{"formula": "tantalum disulfide", "case": "2D sheet, bilayer, 180° twist, S on top of S", "xc": "rev-vdW-DF2", "DOS near EF (about ±0.2 eV) [states/eV per atom]": 0.514, "binding energy per unit area between the two layers [J/m2]": 0.279}
{"formula": "titanium diselenide", "case": "2D sheet, bilayer, parallel stacking, Se above subsurface Se", "xc": "LDA", "DOS near EF (about ±0.2 eV) [states/eV per atom]": 0.303}